Calculated properties

Q: What does PBEsol + harmonic transition-state theory on rescaled r²SCAN geometries and vibrations give for H migration by the interstitial mechanism in MoC [P-6m2] (no tunneling, in the slowest direction, within the (001) plane) (remark: not checked against measurements; the barrier along one axis is at rougher settings; one hop wasn't confirmed by a DFT saddle, so a barrier may be higher)?
A: The log₁₀ D (D in m²/s) at 100 °C is -22.3, the log₁₀ D (D in m²/s) at 400 °C is -15.0, the log₁₀ D (D in m²/s) at 800 °C is -11.6, the Arrhenius activation energy Ea of diffusion at 400 °C is 1.22 eV and the common logarithm of the diffusion frequency factor D₀ in m²/s at 400 °C is -5.8.